- triclinic Ag1 F6 Si1 [P-1, #2]: r2SCAN shifted to the HSE06 gap energy at which direct absorption first reaches 1 per micrometre 3.02 eV, theoretical absorption onset energy minus bandgap 0.16 eV, energy at which direct absorption first reaches 10 per micrometre 3.97 eV, 589 nm absorption coefficient due to k-conserving transitions 0.00 per μm, ideal solar cell efficiency for a 0.5 μm thick absorber with direct absorption only 2.2 %